Calculated properties

crystal; symmetry; system; theory; remark; result
9.7 nm⁻² geminal-silanol α-quartz SiO2(0001) modified by 4.2 nm⁻² HCl; -; recoil ejection of HCl from the surface, 0 K, 1.44 nm² cell, one trajectory, 0.381 eV kick of HCl as one unit along the outward surface normal, not covalently bound, H 0.93 Å beneath the topmost atom; r²SCAN molecular dynamics; may be off, as the trajectory didn't conserve energy well; "HCl center-of-mass kinetic energy along the surface normal at 314.8 fs 0.12 eV; HCl center-of-mass kinetic energy along the surface normal at 383.8 fs 0.08 eV"
gas-phase abstraction by CH3 from Rh(EtCp)(CO)2 giving Rh(cyclo[C(CHCH3)CHCHCHCH])(CO)2 and CH4; -; -; ωB97X-D3(BJ); -; "first reactant's reacting C–H bond length 1.10 Å; C–H Mayer bond order in the first reactant (reacting bond) 0.94; net charge on the Rh atom in reactant 1 by Hirshfeld partitioning 0.21 e; C Hirshfeld charge (reaction site, first reactant) -0.07 e"
SiI3N(CH3)2 on the Si/Ti-terminated (0001) surface of Ti5Si3; -; -; RPBE//rev-vdW-DF2; "the same calculation in rev-vdW-DF2 missed its lab check; the program warned about an electronic state"; "energy of adsorption (negative = exothermic) -0.22 eV; formation energy relative to CH4(g), NH3(g), SiH4(g), HI(g) and H2(g) 0.00 eV"
Ir; Fm-3m; (5 5 -1) face, unreconstructed (110) vicinal; r²SCAN+rVV10 on rescaled PBEsol geometries; not checked against measurements; surface energy γ 3.42 J/m^2
Co adatom at a close-packed Nb(110) step; -; -; DFT (PBEsol); "the same calculation in r2SCAN+rVV10 missed its lab check on metal adatoms; functionals disagree on its spin"; ΔE_ads at the bottom of the step, from the free atom (negative for exothermic adsorption) -5.707 eV
clean (110) surface of GaAs; -; "surface As atom (bonded to 3 Ga, and to W of the adsorbate; 0.2 Å below the adsorbate-free surface's top heavy atom) beside intact adsorbed WF6, adsorbed at a surface density of 0.74 × 10¹⁴ per cm²"; r²SCAN ΔSCF on r²SCAN+rVV10 geometries; "its lab check passed, but had no case like this; its calibration, in a metal, may not carry over"; binding energy E_b of the arsenic 3d5/2 level with respect to the vacuum level of the surface without adsorbates (calibrated to one measured line) 45.92 eV
TiSi2O6 in the amorphous state; -; one CO molecule, at one cell's bottleneck, in a ring of 3 Ti, 3 Si and 6 O atoms, centred 2.06 Å from the nearest atom of the undisturbed glass, closest contact C to O 2.52 Å; transition-state theory on r²SCAN+rVV10; "not checked against measurements; a learned potential made the glass; uncertain by an order of magnitude or more; a real film may be far more permeable"; "log10 P at 25 °C for that cell (dilute-gas permeability P in mol/(m·s·Pa)) -32.9; log10 P at 200 °C for that cell (dilute-gas permeability P in mol/(m·s·Pa)) -26.6; log10 P at 400 °C for that cell (dilute-gas permeability P in mol/(m·s·Pa)) -23.3; log10 P at 900 °C for that cell (dilute-gas permeability P in mol/(m·s·Pa)) -19.8"
gas-phase reaction CoCp2 + SiF(OSiH3)3 → CoCpF + Si(OSiH3)3(cyclo[CHCHCHCHCH]); -; "second reactant: a molecular model of a fluoride; surface modeled: silica"; transition-state theory with Eckart tunneling on ωB97M-V//ωB97X-D3(BJ); "not checked against measurements; needs a change of spin, so may be far slower; another path, which needs no crossing of spins, may set the rate"; "log10 k at 100 °C (quartet path, high-pressure limit, k in cm³ molecule⁻¹ s⁻¹) -34.7; log10 k at 200 °C (quartet path, high-pressure limit, k in cm³ molecule⁻¹ s⁻¹) -30.7; log10 k at 300 °C (quartet path, high-pressure limit, k in cm³ molecule⁻¹ s⁻¹) -28.1; log10 k at 400 °C (quartet path, high-pressure limit, k in cm³ molecule⁻¹ s⁻¹) -26.2"
YAG (Y3Al5O12); Ia-3d; Cu on Y's site; r2SCAN meta-GGA; the spin is unsure; "unpaired-electron count n_unp at a net charge of -1 1; unpaired-electron count n_unp at a net charge of -2 0.0"
Si(100)-(2×1) surface made up of H–Si–Si–OH dimers with all OH groups on one side of the row; -; band of the Si-H stretch of SiH bonded to three Si (2 modes per cell) at the reacting site after the step O-H* + O-MoO2Cl* → (O)2MoO2* + HCl (earlier: MoO2Cl2 binds at O-H and loses Cl as HCl), 1.2 nm² supercell; DFT (PBEsol); "not checked against measurements; the product may have lower forms"; integrated IR absorption intensity per cell, polarised along the surface normal 16 km/mol
θ-Al2O3; C2/m; Si-Mg pair (Si_{Al}–Mg_{Al}), most stable geometry for each charge state; HSEsol; "the pair may not be bound; not checked against measurements"; "(0/2−) CTL above the VBM 6.57 eV; pressure coefficient of the (0/-2) charge transition level with respect to the valence band edge 21 meV/GPa; pressure coefficient of E_C − ε(0/-2) 24 meV/GPa"
HfB2; P6/mmm; solute W atoms, chemical potentials bounded by the elemental phases or spontaneous vacancy formation, competing compounds not considered; PBEsol on r²SCAN geometries; "not checked against measurements; may not be converged with the cell's size; this route is in doubt"; "equilibrium activation energy for diffusion by the interstitial mechanism, relative to its most stable site (Hf-rich limit) 13.24 eV; equilibrium activation energy for diffusion by the interstitial mechanism, relative to its most stable site (B-rich limit) 16.48 eV"
Ge-I; -; substitutional Co dopant (Co_{Ge}), at the measured lattice, charge -2, spin 3/2, about Td symmetry, nucleus: Ge with 4 Ge at 2.44 to 2.45 Å, 6.18 Å from the atom with the most spin, mean of 12 alike; HSE06 hybrid DFT; the isotropic part lacks core polarization; "smallest-magnitude principal value of the ⁷³Ge hyperfine tensor -2.66 MHz; germanium-73 hyperfine tensor eigenvalue with the middle absolute value -2.70 MHz; largest-magnitude principal value of the ⁷³Ge hyperfine tensor -3.20 MHz"
F_O defect in a-Ga-Zn-O (Ga/Zn = 1/1); -; average of 5 sites where the defect anion has 1 Ga and 1 Zn neighbors, Fermi level at the CBM, relative to ½F2 and ½O2; HSE06 hybrid DFT; "a learned potential made the glass; not checked against measurements"; energy required to form the defect in charge state +1 0.11 eV
elementary step HCOOH* → CHOH* + O* on EtCp-covered Ru(10-15) (1.8 EtCp nm⁻²); -; 1.69 nm² surface supercell; RPBE//rev-vdW-DF2; "not checked against measurements; an adsorbed state may be short-lived"; reaction energy for separately adsorbed reactants and products -0.71 eV
CH2OH adsorbed on PF3-precovered Mo(110) with 3.6 PF3 per nm²; -; 1.12 nm² surface supercell; rev-vdW-DF2; -; "d_min(C–Mo), adsorbate C to surface Mo 2.26 Å; d_min(O–Mo), adsorbate O to surface Mo 2.24 Å; maximum C-H bond length within the adsorbate 1.13 Å; intra-adsorbate C–O bond length 1.49 Å; intra-adsorbate O–H bond length 0.98 Å"